First-principles data

## rhombohedral BeZn3S3Se (11-20) surface in R3m, 9.4 Å thick film
DFT (LDA) results
remark: doubtful: it includes the strain energy of another functional's geometry
surface formation energy: 0.6 J/m^2

## orthorhombic Ca2PtZn (010) surface in Amm2, 8.5 Å thick film
DFT-PBEsol results
remark: doubtful: it includes the strain energy of another functional's geometry
surface formation energy: 0.8 J/m^2

## monoclinic Pb3Se2Te (010) surface in C2/c, 13.2 Å thick film
rev-vdW-DF2 results
remark: doubtful: it includes the strain energy of another functional's geometry
surface formation energy: 0.5 J/m^2

## monoclinic RhCuAl2 (010) surface in C2/m, 7.1 Å thick film
DFT-PBEsol results
surface formation energy: 1.8 J/m^2